1. amorphous InGaZnO4: r2SCAN (remark: a learned potential made the glass) proportion of In atoms with CN = 4 3 %, proportion of In atoms with CN = 5 47 %, proportion of In atoms with CN = 6 49 %, proportion of In atoms with CN = 7 1 %